First-principles data

We ran HSE06 at r²SCAN's lattice on a vacancy of As next to interstitial H in zinc-blende GaAs in F-43m (charge 0, Cs symmetry) (remark: the cell may be too small) and found that its bond length H-Ga (at the defect, 64-site cell, one k-point) is 1.566 Å.